Compound; Space group; System; Functional; Remark; Ionization potential [eV]; lab value
Sr2TiSnO6 (strontium titanium tin oxide); No. 87; (100) face, slab thickness = 11.1 Å; LDA; -; 6.61; -
ordered Si0.5Sn0.5 (010) surface; No. 38; H-passivated thin film, t = 12.7 Å; LDA; -; 4.52; -
ZrO2 (zirconium(IV) oxide); No. 137; (100) face, slab thickness = 9.0 Å; PBEsol; -; 5.15; -
YNbO4 (yttrium orthoniobate); No. 4; (100) face, slab thickness = 10.2 Å; HSE03; -; 7.70; -
ordered In0.5Ga0.5P0.5As0.5 (11-20) surface; No. 156; slab thickness = 8.1 Å; PBE; -; 5.21; -
AgP2 (silver diphosphide); No. 14; (001) face, slab thickness = 14.5 Å; HSE06@PBE; -; 5.53; -
coloradoite (mercury(II) telluride); -; (110) face, slab thickness = 11.5 Å; r2SCAN; -; 5.06; HgTe (F-43m): ionisation energy = 5.5 eV (photoelectric threshold)
rhombohedral dibismuth triselenide; No. 166; ultrathin sheet, 3L; LDA; -; 5.82; -
ordered GaTe0.5Se0.5; No. 164; ultrathin sheet, 3L; vdW-DF-cx; doubtful; 5.22; -
alpha-PbO2-type germanium(IV) oxide (100) surface; No. 60; slab thickness = 8.8 Å; HSE06@PBE; -; 9.74; -
ZrCoBi; F-43m; (110) surface, 6.6 Å film; SCAN; -; 4.08; -
InSb (indium monoantimonide); -; (110)-oriented film, approx. thickness 9 Å, Bi instead of the outermost Sb; HSE06@PBE; -; 4.42; -
Cd5S3Te2; I-4m2; (100) surface, 4.4 Å film; PBE+D4; -; 5.24; -
ordered SrZr0.5Ti0.5O3 (100) surface; No. 87; slab thickness = 5.6 Å; PBEsol; -; 5.45; -
ZnSiN2 (zinc silicon nitride); No. 156; (11-20) face, slab thickness = 7.6 Å; PBE; -; 5.16; -
ordered InSe0.5S0.5; No. 164; ultrathin sheet, 2L; PBE+D3(BJ)-ATM; -; 5.78; -
AlAsPTl (11-20) surface; No. 156; slab thickness = 4.1 Å; PBE+D3; -; 5.57; -
KSbSe2 (001) surface; No. 13; slab thickness = 18.8 Å; rev-vdW-DF2; -; 4.96; -
AgP2BiSe6; -; neutral P-on-Se antisite (3-fold site) in a sheet, 30-atom cell; HSE06; doubtful; 6.25; -
ordered GaP0.5As0.5 (11-20) surface; No. 160; slab thickness = 7.8 Å; r2SCAN; -; 5.37; -
3C-carborundum (110) surface; No. 216; H-passivated thin film, t = 4.6 Å; HSE06@PBE; -; 5.88; -
InGaSe2; P-3m1; sheet, 2 layers; PBE+D3(BJ); -; 5.50; -
SeTeW; No. 164; ultrathin sheet, 4L; HSE06@PBE; -; 4.24; -
InGaAl2P4; R3m; (11-20) surface, 5.9 Å film; HSE06+D3(BJ); -; 5.97; -